Compound, Case, Theory, Remark, Thermodynamic energy threshold E_thr at 0 K [eV]
reaction ZnCl2(PH3)(g) + e⁻ → ZnCl(PH3)⁺(g) + Cl(g) + 2e⁻, -, CCSD(T)//ωB97X-D3(BJ), not checked against measurements, 10.70
the gas-phase dissociative ionization e⁻ + BBrI → BI⁺ + Br + 2 e⁻, -, ωB97M-V//ωB97X-D3(BJ), not checked against measurements, 12.09
electron-impact ion-pair formation from gas-phase SiF(NH2)2 giving Si(NH2)2⁺ and F⁻, -, PBE0-D3(BJ)//ωB97X-D3(BJ), not checked against measurements, 9.42
gas-phase C6H6⁺ formation via e⁻ + Mo(C6H6)(CO)3 → Mo(CO)3 + C6H6⁺ + 2e⁻, -, PBE0-D3(BJ)//ωB97X-D3(BJ), not checked against measurements, 11.62
the gas-phase ion-pair formation e⁻ + AuCl(PMe3) → AuCl⁻ + PMe3⁺ + e⁻, -, r2SCAN-D4//ωB97X-D3(BJ), not checked against measurements, 8.58
gas-phase dissociative ionization e⁻ + SeCl(NHMe) → Se(NHMe) + Cl⁺ + 2 e⁻, -, PBE0-D3(BJ)//ωB97X-D3(BJ), not checked against measurements, 15.57
the gas-phase dissociative ionization e⁻ + SbHBr2 → SbBr2 + H⁺ + 2 e⁻, -, B2GP-PLYP-D3(BJ)//ωB97X-D3(BJ), not checked against measurements, 16.05
dissociative electron attachment to gas-phase AlH2(NiPr2) yielding AlH(NiPr2)⁻ + H, -, B2GP-PLYP-D3(BJ)//ωB97X-D3(BJ), not checked against measurements, 2.55
dissociative electron attachment to gas-phase SiH(CF3) yielding Si(CF3)⁻ + H, -, ωB97M-V//ωB97X-D3(BJ), not checked against measurements, 1.54
the gas-phase dissociative ionization e⁻ + Ru(EtCp)Et(CO)2 → Ru(EtCp)(CO)2⁺ (rearranged) + C2H5 + 2 e⁻, -, ωB97M-V//ωB97X-D3(BJ), not checked against measurements, 8.73
gas-phase negative ion formation via e⁻ + PbI4 → PbI3 + I⁻, -, CCSD(T)//ωB97X-D3(BJ), not checked against measurements, -1.40
the gas-phase dissociative ionization e⁻ + FeF(CO) → Fe(CO) + F⁺ + 2 e⁻, -, B2GP-PLYP-D3(BJ)//ωB97X-D3(BJ), not checked against measurements; spin-contaminated; a ground state's spin is unsure, 23.12
reaction SiHBr2I(g) + e⁻ → SiHBrI⁺(g) + Br(g) + 2e⁻, -, B2GP-PLYP-D3(BJ)//ωB97X-D3(BJ), not checked against measurements, 11.21
gas-phase ion-pair formation e⁻ + GaH(OEt) → GaH⁻ + OEt⁺ (rearranged) + e⁻, -, r2SCAN-D4//ωB97X-D3(BJ), not checked against measurements, 8.52
the gas-phase dissociative electron attachment e⁻ + SiH3(dmp) → SiH3⁻ + dmp, dmp: 3-dimethylaminopropyl, PBE0-D3(BJ)//ωB97X-D3(BJ), not checked against measurements, 2.20
the gas-phase dissociative ionization e⁻ + CFClI2 → CFClI + I⁺ + 2 e⁻, -, r2SCAN-D4//ωB97X-D3(BJ), -, 12.04